Computed values

## fluorinated wurtzite ZnO(10-10), with 11.9 F per nm², surface F atom (bonded to 3 Zn; 3.0 Å below the adsorbate-free surface's top heavy atom; one of 2 alike) beside reacted BCl3 (split into BCl2 (on O) and Cl (on Zn)), coverage 0.75 per nm²
r2SCAN on r2SCAN+rVV10 geometries results
remark: the surface is metastable, as it has a lower form; other products may be lower
Q_Bader of F (ground state): -0.79 e
QTAIM charge of F in the presence of the core hole, including the hole's charge: -0.08 e
max–min spread in initial-state F 1s chemical shifts among like atoms: 0.25 eV

## AlN(0001), with three F for every four top Al atoms, F atom (bonded to W; F-W 1.83 Å) of intact adsorbed WF6, coverage 1.00 per nm²
r2SCAN on r2SCAN+rVV10 geometries results
remark: the slab has an unscreened polarization field; a bond of the surface opens
Q_Bader of F (ground state): -0.52 e

## Si(100)-(2×1) slab with one NH₂ at the same end of every dimer in a row and one H at the opposite end, F atom (bonded to Cl; accepting an H bond from N; one of 3 alike) of intact adsorbed ClF3, adsorbate coverage of 0.85 per nm²
r2SCAN on r2SCAN+rVV10 geometries results
remark: at best metastable, as a reacted form is lower; less sure, as electrons probably drifted into a level that the hole pulls down
QTAIM charge of F in the presence of the core hole, including the hole's charge: 0.03 e
extra electrons in the adsorbate's Bader volumes with the core hole relative to the ground state (overestimate of charge transfer): 0.25

## pristine Cu₂O(111), F atom (in C5HF6O2; bonded to C; one of 6 alike) of reacted hexafluoroacetylacetone (enol) (split into C5HF6O2 (on Cu) and H (on O)), adsorbate coverage of 0.81 per nm²
r2SCAN on r2SCAN+rVV10 geometries results
remark: another termination may be more stable; the surface is metastable, as it has a lower form; includes a rearrangement of the slab; other products may be lower; less sure, as electrons probably drifted into a level that the hole pulls down
QTAIM charge of F in the presence of the core hole, including the hole's charge: 0.07 e
extra electrons in the adsorbate's Bader volumes with the core hole relative to the ground state (overestimate of charge transfer): 0.25